HSE06 run on ThTe2I2 (C2/m) finished: calculated minimum vertical gap between the valence and conduction bands = 1.49 eV
HSE06+D3 run on Na2CO3 (C2/m) finished: calculated band gap = 6.16 eV
r²SCAN run on FeCu2P2 (C2/m) finished: net magnetization = 0.00 μB/atom
r²SCAN run on YMgRh4 (F-43m) finished: E_form = -0.56 eV atom⁻¹
HSE06 run on Cs2BiReO6 (R3) finished: calculated band gap = 3.89 eV
an optimally tuned hybrid with spin-orbit coupling run on TlLaF4 (P4/mmm) finished: calculated band gap = 6.76 eV
r²SCAN run on Sc4N3S (R-3m) finished: calculated density = 4.11 g/cc, decomposition energy (negative if stable) = 23 meV/atom, crystal binding energy relative to isolated atoms = 6.32 eV atom⁻¹, density of states at the Fermi energy = 0.21 per eV per atom
r2SCAN+rVV10, from the optical spectrum run on BaHg2 (Imma) finished: intraband plasma frequency = 3.24 eV
isotropic Eliashberg theory in PBEsol run on SrPt5 (P6/mmm) finished: isotropic Eliashberg Tc = 0.0 K
r²SCAN run on MgIrSn (P4/nmm) finished: net magnetization = 0.00 μB/atom
r²SCAN run on OsSi (Pm-3m) finished: E_form = -0.35 eV atom⁻¹; vs experimental value: OsSi (P213): formation enthalpy -65.2 kJ/mol (298 K)
r²SCAN run on MgI3(SCN) (Pmn21) finished: optical dielectric constant = 4.64
r²SCAN run on YPd2Au (P4/mmm) finished: net magnetization = 0.00 μB/atom
PET-MAD, anharmonic (SCPH), static frequency at 300 K, on a structure that the potential relaxed and DFT didn't run on Cs3TeS3Cl (P63mc), temperature: 300 finished: static frequency of the lowest Γ-point optical phonon at 300 K from SCPH with a machine-learned potential = 18 cm^-1
r2SCAN+rVV10 run on MoSb2O6 (Pc) finished: net magnetization = 0.00 μB/atom
r²SCAN run on zinc(II) sulfide (P3m1) finished: E_form = -0.98 eV atom⁻¹; vs experimental value: ZnS (phase not stated): formation enthalpy -205.98 kJ/mol (298.15 K)
Boltzmann equation in PET-MAD, on a structure that the potential relaxed and DFT didn't run on chalcopyrite CuBS2, temperature: 300 finished: mean lattice thermal conductivity κL at 300 K (BTE, machine learning potential) = 10.58 W/m·K, highest principal lattice thermal conductivity at 300 K from the Peierls–Boltzmann equation with a machine-learned force field = 11.87 W/m·K, lattice contribution to the thermal conductivity at 300 K, minimized over direction (Boltzmann equation, ML interatomic potential) = 9.94 W/m·K, ratio of maximum to minimum directional lattice thermal conductivity at 300 K from the Boltzmann transport equation with a machine learning interatomic potential = 1.19, Tr(κL)/3 of the isotope-pure crystal at 300 K from the phonon Boltzmann equation with an ML interatomic potential = 10.74 W/m·K, mean frequency-normalised phonon linewidth at 300 K from MLIP-based Boltzmann transport = 1.6 %
a learned potential, quasi-harmonic to first order, on a structure that the potential relaxed and DFT didn't run on V14OsSb (Pm-3m) finished: linear thermal expansion coefficient αc at 300 K calculated with a machine learning interatomic potential = 7.5 ×10⁻⁶ K⁻¹
r2SCAN+rVV10 run on Li2IBr (Pna21) (remark: without LO-TO splitting) finished: ω_max(Γ) = 358 cm^-1
r²SCAN run on Na3InCl4 (R3m) finished: calculated density = 2.66 g/cc, decomposition energy (negative if stable) = 79 meV/atom
r2SCAN, from the optical spectrum run on SrTl3 (Pm-3m) finished: intraband plasma frequency = 7.14 eV
r²SCAN run on BaCdS2 (Pnma) finished: calculated density = 4.77 g/cc, decomposition energy (negative if stable) = 17 meV/atom, crystal binding energy relative to isolated atoms = 3.87 eV atom⁻¹
HSE06 run on barium aluminum pentafluoride (P212121) finished: calculated minimum vertical gap between the valence and conduction bands = 10.01 eV
r2SCAN+U run on CoGeF6 (R-3) finished: E_form = -2.58 eV atom⁻¹
r2SCAN, from the Fermi surface run on TiFeGe (F-43m) finished: ⟨ωp⟩ = 2.16 eV
HSE06 run on Ba3GeO (Imma) finished: E_form = -1.38 eV atom⁻¹
HSE06 run on Ba2HfPoO6 (R-3) finished: calculated band gap = 4.01 eV
r2SCAN+rVV10 run on ordered K0.5Li0.5I (P63/mmc) finished: calculated density = 3.63 g/cc, decomposition energy (negative if stable) = 42 meV/atom, crystal binding energy relative to isolated atoms = 2.84 eV atom⁻¹
r²SCAN run on KNaAu2H6 (I-4m2) finished: net magnetization = 0.00 μB/atom
anisotropic Eliashberg theory in PBEsol run on CaRh3B2 (P6/mmm) finished: superconducting critical temperature Tc (anisotropic Migdal–Eliashberg) = 0.0 K
r²SCAN run on Sc3SnN (Pm-3m) finished: electron-phonon resistivity at 300 K = 33.2 μΩ·cm
optB86b-vdW run on plumbic iodide (I-42m) finished: volume per atom = 43.9 Å^3/atom